Computed values

At the DFT (r2SCAN) level, ScZrN2 in R-3m shows an interband ε2 (3 eV) of 2.2 and an interband ε2 (5 eV) of 5.4.

According to DFT (r2SCAN), intermetallic V5Ru2Rh in I4/mmm, #139 has an interband ε2 (3 eV) of 28 and an interband ε2 (5 eV) of 12.

According to DFT (r2SCAN), intermetallic Mg2TiPt9 in P4/mmm, #123 has an interband ε2 (3 eV) of 16 and an interband ε2 (5 eV) of 5.1.

At the DFT (r2SCAN) level, intermetallic Ta3W in Pm-3n, #223 shows an interband ε2 (3 eV) of 20 and an interband ε2 (5 eV) of 9.4.

According to DFT (r2SCAN), BaMg3Pt in Pm-3m has an interband ε2 (3 eV) of 9.6 and an interband ε2 (5 eV) of 3.1.

According to DFT (r2SCAN), IrB in P63/mmc has an interband ε2 (0.5 eV) of 11, an interband ε2 (0.75 eV) of 29, an interband ε2 (1 eV) of 32, an interband ε2 (1.25 eV) of 27, an interband ε2 (1.5 eV) of 20 and an interband ε2 (2 eV) of 14.

According to DFT (r2SCAN), intermetallic Ni2Cu3Zn3 in Pmmm, #47 has an interband ε2 (3 eV) of 9.6 and an interband ε2 (5 eV) of 7.5.

At the DFT (r2SCAN) level, ordered Hf2.5Zr0.5Zn2 in P4/mmm, #123 shows an interband ε2 (3 eV) of 15 and an interband ε2 (5 eV) of 7.2.